* CuAuMnGeSe4 in I-4, tetragonal: r²SCAN (remark: doubtful: the cell and its end members may not have kept one structure) Cu2MnGeSe4–Au2MnGeSe4 mixing energy (I-42m endmembers as reference) -0.907 meV/atom